| formula | lab value | functional | elastic constant C44 [GPa] |
|---|---|---|---|
| B1 zirconium nitride | C44 = 138 GPa (rock salt) | DFT-PBEsol | 119.1 |